Simulation summary

Q: What does DFT (r2SCAN) give for BaZn3Al2 (Cmcm)?
A: The elastic tensor component C44 is 14.7 GPa, the elastic tensor component C55 is 26.2 GPa and the elastic tensor component C66 is 41.5 GPa.